Calculated properties

formula  space group  case  method  CBM effective mass [m_e]
Zr3HfO8  Amm2  (001) in-plane biaxial strain of -0.5%  DFT (PBE)  0.87